First-principles data

r2SCAN+U run on Ni1 O5 Sr4 (space group Pmmn) finished: formation enthalpy = -2.64 eV/atom